Computed values

Calculations on acetic acid adsorbed on Si(111), with one F on each top Si atom (coverage 0.87 per nm², intact) with r2SCAN+rVV10 (remark: not checked against measurements; an idealized termination) yield an adsorbate binding energy Eb (more negative = stronger binding) of -0.62 eV.